Simulation summary

chalcopyrite cadmium tin phosphide / r2SCAN, quasi-harmonic to first order / average linear CTE at 300 K (r2SCAN): 5.5 ×10⁻⁶ K⁻¹ / r²SCAN mean coefficient of linear thermal expansion (CLTE) between 300 and 1000 K: 6.2 ×10⁻⁶ K⁻¹ / mode-averaged Grüneisen parameter at 300 K calculated with the r²SCAN functional: 0.72 / thermal pressure coefficient αK_T at 300 K calculated with r²SCAN: 1.06 MPa/K / axial thermal expansivity along a at T = 300 K from r²SCAN: 6.2 ×10⁻⁶ K⁻¹ / r2SCAN lattice thermal expansion coefficient (1/b)(db/dT) at 300 K: 6.2 ×10⁻⁶ K⁻¹
monoclinic Cd3SSe2 (Cc), (101)-oriented surface / r2SCAN / surface formation energy: 0.40 J/m²